First-principles data

[DFT (r2SCAN)] W_Ga + F near the interface of amorphous Al₂O₃ on amorphous InGaZnO₄, z = 2.4 Å into amorphous InGaZnO₄, with z = 0 at interface 1 (remark: one site in one model; includes a wider rearrangement of the stack; not checked against measurements): binding energy of F relative to interstitial F at 6.3 Å into the amorphous InGaZnO₄, positive for bound, EF at the a-InGaZnO₄ VBM = 1.65 eV